DFT results

PBE run on CaZn5 (space group P6/mmm, #191) finished: DOS near E_F (about ±0.2 eV) = 0.332 states/eV per atom
PBE run on bcc Rb, at 1.5 gigapascals finished: DOS near E_F (about ±0.2 eV) = 0.824 states/eV per atom, Fermi-surface average of v_F = 7.025 10⁵ m/s, isotropically averaged Drude plasma energy = 4.286 eV, product of resistivity and electron mean free path, averaged over directions = 19.61 10⁻¹⁶ Ω m²; vs measured: Rb (Im-3m) at ambient pressure: plasma energy = 3.65 eV (from optical plasma edge, core polarisation neglected)
PBEsol+SOC run on NiAs-type PtSn (space group P63/mmc, #194) finished: DOS near E_F (about ±0.2 eV) = 0.373 states/eV per atom, Fermi-surface average of v_F = 9.414 10⁵ m/s
PBE run on B2 TiAl, using the TiMo cell parameters finished: DOS near E_F (about ±0.2 eV) = 1.096 states/eV per atom, Fermi-surface average of v_F = 2.803 10⁵ m/s
optB88-vdW run on Nb2ZrC3 (space group P-3m1, #164) finished: DOS near E_F (about ±0.2 eV) = 0.315 states/eV per atom
PBEsol run on AuAgLi2 (space group Fm-3m, #225) finished: DOS near E_F (about ±0.2 eV) = 0.269 states/eV per atom, Fermi-surface average of v_F = 9.804 10⁵ m/s, shear modulus (VRH average) = 15.82 GPa, Young's modulus E in the Hill approximation = 43.68 GPa, second-order elastic constant C11 = 63.96 GPa, second-order elastic constant C12 = 59.20 GPa
r2SCAN run on rock-salt TiN (space group Fm-3m) finished: DOS near E_F (about ±0.2 eV) = 0.409 states/eV per atom, Fermi-surface average of v_F = 7.291 10⁵ m/s
PBE run on cubic antiperovskite MgCNi3, +1% equibiaxial strain in (001) finished: DOS near E_F (about ±0.2 eV) = 0.884 states/eV per atom, strain energy = 2.326 meV atom⁻¹, half-trace of the in-plane stress tensor (compression negative) = 3.342 GPa
PBE run on hexagonal close-packed Os finished: DOS near E_F (about ±0.2 eV) = 0.582 states/eV per atom, Fermi-surface average of v_F = 7.836 10⁵ m/s
PBE run on bct Sn (space group I4/mmm) finished: DOS near E_F (about ±0.2 eV) = 0.536 states/eV per atom, Fermi-surface average of v_F = 15.00 10⁵ m/s, shear modulus (VRH average) = 7.19 GPa, Young's modulus E in the Hill approximation = 20.50 GPa, second-order elastic constant C11 = 58.35 GPa, second-order elastic constant C12 = 42.81 GPa; vs measured: Sn (tetragonal, I41/amd): shear modulus = 20.4 GPa (polycrystal); Sn (β, I41/amd): Young's modulus = 54 GPa
r2SCAN run on C15 TaV2 (space group Fd-3m) finished: DOS near E_F (about ±0.2 eV) = 1.293 states/eV per atom
r2SCAN run on TiWC (space group I-4m2, #119) finished: DOS near E_F (about ±0.2 eV) = 0.501 states/eV per atom, shear modulus (VRH average) = 107.3 GPa, Young's modulus E in the Hill approximation = 278.1 GPa, second-order elastic constant C11 = 485.4 GPa, second-order elastic constant C12 = 135.2 GPa, second-order elastic constant C13 = 137.0 GPa
AM05 run on MgCu2Ge (space group Fm-3m, #225), using the LiCu2Ge cell parameters finished: DOS near E_F (about ±0.2 eV) = 0.197 states/eV per atom, Fermi-surface average of v_F = 7.111 10⁵ m/s
PBEsol run on Pt3Zn (space group Pm-3m, #221), using the Pt3Sn cell parameters finished: DOS near E_F (about ±0.2 eV) = 0.988 states/eV per atom, Fermi-surface average of v_F = 3.991 10⁵ m/s, isotropically averaged Drude plasma energy = 5.992 eV, product of resistivity and electron mean free path, averaged over directions = 6.967 10⁻¹⁶ Ω m²
LDA run on hcp Lu, at 0.5 gigapascals finished: DOS near E_F (about ±0.2 eV) = 1.577 states/eV per atom, Fermi-surface average of v_F = 3.399 10⁵ m/s
r2SCAN run on CaCu5 (space group P6/mmm, #191) finished: DOS near E_F (about ±0.2 eV) = 0.408 states/eV per atom, isotropically averaged Drude plasma energy = 6.542 eV, ab-plane unscreened plasma frequency = 5.535 eV, c-axis Drude plasma frequency = 8.193 eV, product of resistivity and electron mean free path, averaged over directions = 9.688 10⁻¹⁶ Ω m², (ρλ)_ab = 12.48 10⁻¹⁶ Ω m²